compound & system & method & remark & core-level Co 2p3/2 binding energy (from the Fermi level, calibrated to one measured line) [eV] \\
\hline
bare CoSi2(111), ending in a Si-Co-Si trilayer & surface Co atom (bonded to 7 Si, and to O of the adsorbate; 0.7 Å below the adsorbate-free surface's top heavy atom) beside intact adsorbed HCHO, coverage 0.91 per nm² & PBEsol ΔSCF on r²SCAN+rVV10 geometries & its lab check passed, but had no case like this; its calibration, in a metal, may not carry over & 778.22 \\
pristine cobalt (0001) substrate & surface Co atom (bonded to 9 Co, and to 2 C and Co of the adsorbate; 0.3 Å above the adsorbate-free surface's top heavy atom) beside reacted CoCp2 (split into C10H8Co (on Co) and 2 × H (on Co)), adsorbed at a surface density of 1.19 × 10¹⁴ per cm² & r²SCAN ΔSCF on r²SCAN+rVV10 geometries & its lab check passed, but had no case like this; its calibration, in a metal, may not carry over; other products may be lower; about the mean of a spin-split line & 778.22 \\